Calculated properties

- amorphous phase of In-Ga-Zn-O with 2:3:1 cation stoichiometry, O atom (bonded to 2 In and 1 Ga at 1.83 to 2.11 Å), defect-free, quenched sample 2: HSE06 on r²SCAN geometries (remark: such values missed their lab check; a learned potential made the glass) ¹⁷O quadrupole coupling C_Q (eQV_zz/h) 5.78 MHz
- gaseous IrS⁺, quintet, cation of: iridium monosulfide: ωB97M-V//ωB97X-D3(BJ) (remark: the singlet is spin-contaminated, so the true gap may differ much) electronic energy of the singlet state with respect to the quintet state 0.45 eV
- (10-14) surface of NiCl2 with one extra NiCl2 unit, reaction Ni(PMe3)* + PMe3(g) → Ni(PMe3)2* at the added Ni atom (originally bonded to 4 Cl), 1.44 nm² cell: RPBE//r²SCAN+rVV10 (remark: not checked against measurements; another spin state is close in energy) reaction energy of ligand uptake -0.49 eV
- Pca2₁ HfO2 with 3.12% Ba on cation sites, compensated by vacancies on 1.56% of O sites, clamped to the polar phase's (111) plane at -3% biaxial strain, in its own lowest orientation, one quasi-random Hf31BaO63 cell: HSE06 on r²SCAN+rVV10 geometries (remark: not checked against measurements) calculated electronic band gap (counting any defect levels) 5.49 eV
- monoclinic hafnia, sulfur incorporated on the oxygen sublattice, charge +3, spin 1/2, on the O site with 3 Hf at a mean 2.08 Å, about C1 symmetry, nucleus: O with 1 S at 1.98 Å and 3 Hf at 2.12 to 2.20 Å, 1.98 Å from the atom with the most spin: DD-PBE0 on HSE06 geometries (remark: this charge is never the stable one) Fermi contact hyperfine coupling a_iso of ¹⁷O -38.1 MHz, ¹⁷O anisotropic HFCC A_aniso (A∥ = A_iso + 2A_aniso) -23.7 MHz, ¹⁷O quadrupole coupling constant -4.73 MHz, atomic spin population (Voronoi partitioning) 0.145 electrons
- adsorbate-free MgO(100), reaction Mg* + TaCl5(g) → [1 Ta in Mg's place, with 3 Cl adsorbed]* + MgCl2(g) at a top Mg atom (originally bonded to 5 O), 1.41 nm² cell: RPBE//r²SCAN+rVV10 (remark: not checked against measurements) ΔE_rxn of the conversion -0.90 eV
- NH3 adsorbed on Ru(0001) precovered with 2.9 tmm per nm², 1.02 nm² cell, tmm: trimethylenemethane: rev-vdW-DF2 Bader net charge Q_ads 0.12 e, work-function difference between the surface with and without the adsorbate -0.32 eV, highest adsorbate normal-mode frequency (harmonic approximation) 3444 1/cm
- reaction AlH(Cp)* → AlH* + (Cp)* on Al/Rh-terminated RhAl(110): harmonic transition-state theory on rev-vdW-DF2 (remark: this method missed its lab check on barriers) 200 °C forward rate constant, log10(k/s⁻¹) 10.5, 300 °C forward rate constant, log10(k/s⁻¹) 11.0, 400 °C forward rate constant, log10(k/s⁻¹) 11.4, common logarithm of the rate constant of the back reaction in s⁻¹ per site, at 300 °C and unit coverages 10.5
- gaseous RuH2(CO)4, name: tetracarbonyldihydridoruthenium: B2GP-PLYP-D3(BJ)//ωB97X-D3(BJ) (remark: not checked against measurements) ionisation energy (vertical) 9.97 eV, IE_ad (rearranged cation structure) 8.24 eV, AEA 0.34 eV, VDE (anion) 1.45 eV
- bimolecular gas-phase exchange MoO2I2 + SiH(CH3)3 → MoH(O)2I + SiI(CH3)3: transition-state theory with Eckart tunneling on ωB97M-V//ωB97X-D3(BJ) (remark: not checked against measurements) base-10 logarithm of the limiting high-pressure rate constant k_∞ in cm³ molecule⁻¹ s⁻¹ at 100 °C -26.5, base-10 logarithm of the limiting high-pressure rate constant k_∞ in cm³ molecule⁻¹ s⁻¹ at 200 °C -24.1, base-10 logarithm of the limiting high-pressure rate constant k_∞ in cm³ molecule⁻¹ s⁻¹ at 300 °C -22.5, base-10 logarithm of the limiting high-pressure rate constant k_∞ in cm³ molecule⁻¹ s⁻¹ at 400 °C -21.4
- interstitial O near the a-Al2O3/a-InGaZnO4 interface, 0.8 Å into the amorphous InGaZnO4 from interface 1, bonded to 1 O at charge +2, bonded to 1 Al + 1 Ga + 1 Zn at charge -2: HISS (remark: one site in one model; the same calculation in HSE06 missed its lab check) E(+2/+1) − E_V, with E_V of amorphous InGaZnO4 1.53 eV
- gas-phase dissociative electron attachment e⁻ + InCl2(SMe) → InCl(SMe) + Cl⁻: PBE0-D3(BJ)//ωB97X-D3(BJ) (remark: not checked against measurements) 0 K thermochemical threshold energy 0.19 eV
- clean Mo(110) vs. a-Si3N4 bearing 4.3 NH2/nm² and 4.3 NH/nm², initial uptake of MoCl5 with no inhibitor, precursor at 10 Pa: transition-state theory on optB88-vdW//r²SCAN+rVV10 (no better than guessing on published processes) (remark: r2SCAN+rVV10 missed its lab check on sticking probabilities; first steps on ideal surfaces, not a film's selectivity; one patch of a glass that a learned potential made; the slab has a lower form; this approach missed its lab check on selectivity; uptake on Mo(110) may be too high; uptake on Si3N4 may be too high) log10 of the relative uptake rate on Mo(110) versus Si3N4 at 250 °C 0.0, log10 of the relative uptake rate on Mo(110) versus Si3N4 at 400 °C 0.0, log10 of the relative uptake rate on Mo(110) versus Si3N4 at 550 °C 0.4
- W(110) (clean surface), bis(ethylbenzene)molybdenum adsorbed on a full inhibitor layer of trimethoxy(propyl)silane (bound by Si(nPr)(OMe)3 → SiC5H13O2* + CH2O* + ½ H2; 2.0 per nm²), 1.48 nm² cell: r²SCAN+rVV10 (remark: the reference layer relaxed to a lower form) shortest C–H distance between the molecule and an inhibitor (C in the molecule, H in the inhibitor) 2.44 Å, height of the precursor's Mo relative to the undisturbed layer's topmost non-H atom 1.0 Å, net Bader charge of the adsorbed molecule 0.03 e
- amorphous In-Ga-Zn oxide (In:Ga:Zn = 3:1:2), Zn atom (bonded to 4 O at 1.94 to 2.02 Å), defect-free, quenched sample 5: r2SCAN (remark: such values missed their lab check; a learned potential made the glass) C_Q(⁶⁷Zn) 24.2 MHz, asymmetry parameter of the nuclear quadrupole interaction 0.85
- Co(CO)3(NO)* dissociation to Co(CO)3* and NO* on the Si-terminated CoSi2(111) surface at a precoverage of 2.7 O nm⁻², 1.12 nm² cell: optB88-vdW//rev-vdW-DF2 (remark: this method puts whole depositions too far uphill; the surface itself rearranges) ΔE_r (each adsorbed species calculated separately) -2.00 eV